First-principles data

Calculations on Ba$_{8}$Sr$_{8}$Ca$_{8}$WMo$_{7}$O$_{48}$ in F$\bar{4}$3m, No. 216 with r2SCAN meta-GGA yield a net spin moment of 0.00 μB per atom.